Within r²SCAN, YInNa2IBr5 (P1, no. 1) (on the lattice of Na2InSbIBr5) is found to have a lowest optical phonon at the zone centre (negative if imaginary) of 35.33 cm⁻¹, a mean electronic relative permittivity of 3.493 and a long-wavelength refractive index (mean over directions) of 1.869.

Within r²SCAN, CdZn3SeTe3 (Pmm2) is found to have a lowest optical phonon at the zone centre (negative if imaginary) of 45.18 cm⁻¹, a mean electronic relative permittivity of 7.514 and a long-wavelength refractive index (mean over directions) of 2.741.

Mo2SSe2Te (R3m) (-1.2% biaxial strain in the (0001) plane) was studied in MACE-MPA-0+D3(BJ) (machine-learned potential), where its lowest optical phonon at the zone centre (negative if imaginary) equals 19.14 cm⁻¹.

Within PET-OMat-S (machine-learned potential), AgK2I2Br (Immm, no. 71) is found to have a lowest optical phonon at the zone centre (negative if imaginary) of -50.41 cm⁻¹.

Within rev-vdW-DF2, magnesium iodide (MgI2) (R-3m, no. 166) is found to have a lowest optical phonon at the zone centre (negative if imaginary) of 63.11 cm⁻¹, a mean lattice thermal conductivity at 300 K of 2.612 W/(m K), a lattice thermal conductivity across the c axis at 300 K of 3.598 W/(m K) and a mean lattice thermal conductivity at 300 K with a single isotope of each element of 2.615 W/(m K).

Within HSE, chalcopyrite CuAlSe2 (I-42d) (+1.5% uniaxial strain along [110]) is found to have a lowest optical phonon at the zone centre (negative if imaginary) of 62.21 cm⁻¹.

Within GGA-PBEsol, TaCa2CsO5 (Immm, no. 71) (on the lattice of RbCa2TaO5) is found to have a lowest optical phonon at the zone centre (negative if imaginary) of 87.60 cm⁻¹, a mean electronic relative permittivity of 4.315 and a long-wavelength refractive index (mean over directions) of 2.077.

Within MACE-MPA-0 (machine-learned potential), Ge11C (P3m1, no. 156) is found to have a lowest optical phonon at the zone centre (negative if imaginary) of 39.28 cm⁻¹.